## palladium rhodium oxide (PdRhO3) [Cmmm, #65]
r2SCAN results
optical dielectric constant (real part, 633 nm): 11
Im(ε) at 633 nm: 8.0